First-principles data

- α-cristobalite SiO₂(101) slab terminated with NH₂ at 4.9 groups/nm², reaction BuSH → SBu* + H* (by S-H scission, opening one of the surface's Si-O bonds; BuSH = butanethiol), 1.63 nm² cell: r2SCAN+rVV10 (remark: the slab has a lower form; the surface is metastable, as it has a lower form) H–O bond length of the newly formed bond in the product 0.98 Å, S–Si bond length of the newly formed bond in the product 2.16 Å
- amorphous Ta2O5 with 4.7 OH per nm², reaction C2H5O* → C2H4 + O* + H* at a full inhibitor layer of ethanol (bound by EtOH + OH* → C2H5O* + H2O; 4.7 per nm²), 1.27 nm² cell: r2SCAN+rVV10 (remark: one patch of a glass that a learned potential made; the slab has a lower form) H–O bond length of the newly formed bond in the product 0.97 Å